DFT results

1. SrSi2B2O8 [Pnma]: r²SCAN density 3.37 g/cm3, E_hull (compound itself excluded from the hull) -13 meV atom⁻¹, E_coh per atom 6.52 eV/atom
2. InAlO3 [R3c], non-spin-polarized: r2SCAN+U density 6.20 g/cm3
3. AlGe2N3 [Pca21]: r²SCAN density 4.70 g/cm3, E_hull (compound itself excluded from the hull) 83 meV atom⁻¹, E_coh per atom 4.84 eV/atom
4. Nb2SeS2 [P21/c]: r2SCAN+rVV10 density 5.79 g/cm3, E_coh per atom 5.73 eV/atom, total DOS at the Fermi energy 0.122 per eV per atom
5. ScRhP [P-62m]: r²SCAN density 6.58 g/cm3, E_hull (compound itself excluded from the hull) 7 meV atom⁻¹, E_coh per atom 5.67 eV/atom, total DOS at the Fermi energy 0.62 per eV per atom
6. Ru2CuSn [P21/m], no spin: r²SCAN density 10.37 g/cm3, E_coh per atom 4.92 eV/atom, total DOS at the Fermi energy 0.56 per eV per atom
7. Ca2Cu5N3 [P21/m]: r²SCAN density 5.57 g/cm3, E_hull (compound itself excluded from the hull) 67 meV atom⁻¹, E_coh per atom 4.13 eV/atom, total DOS at the Fermi energy 0.30 per eV per atom
8. ZnRh2SiS6 [Cm]: r2SCAN+rVV10 density 4.63 g/cm3, E_hull (compound itself excluded from the hull) -2 meV atom⁻¹, E_coh per atom 4.41 eV/atom
9. InNbO3 [Pca21]: r²SCAN density 5.65 g/cm3, E_hull (compound itself excluded from the hull) 22 meV atom⁻¹, E_coh per atom 5.80 eV/atom
10. La3Th4Ga3 [Im-3m]: r²SCAN density 8.41 g/cm3, E_hull (compound itself excluded from the hull) 171 meV atom⁻¹, E_coh per atom 4.65 eV/atom, total DOS at the Fermi energy 1.06 per eV per atom
11. CaZn2CoTe4 [Cm]: r²SCAN density 5.60 g/cm3, E_hull (compound itself excluded from the hull) 83 meV atom⁻¹, E_coh per atom 3.07 eV/atom, total DOS at the Fermi energy 0.15 per eV per atom
12. Sc2MgGeP4 [R-3m]: r2SCAN+rVV10 density 3.52 g/cm3, E_hull (compound itself excluded from the hull) 218 meV atom⁻¹, E_coh per atom 4.40 eV/atom, total DOS at the Fermi energy 0.29 per eV per atom
13. ordered Cs0.5Rb0.5Au [R-3m]: r²SCAN density 5.65 g/cm3, E_coh per atom 2.34 eV/atom
14. K6Hg3PbSn2 [Cmcm]: r2SCAN+rVV10 density 5.08 g/cm3, E_hull (compound itself excluded from the hull) 31 meV atom⁻¹, E_coh per atom 1.76 eV/atom, total DOS at the Fermi energy 0.04 per eV per atom
15. Ni2Se3 [Pmmn]: r2SCAN+rVV10 density 5.70 g/cm3, E_coh per atom 3.83 eV/atom
16. double perovskite Nd2MgIrO6: r²SCAN density 8.22 g/cm3, E_hull (compound itself excluded from the hull) -10 meV atom⁻¹